Formula  Symmetry  Case  Method  Remark  Smallest platinum–platinum separation at maximum stress between atoms that were neighbours at zero strain [Å]  Longest Pt–Pt bond length at peak stress (bonds as defined in the unstrained crystal) [Å]
Pt  Fm-3m  pure shear stress on the (111) plane in the [1-10] direction  r2SCAN  a lower, probably false magnetic state was set aside  2.76  2.86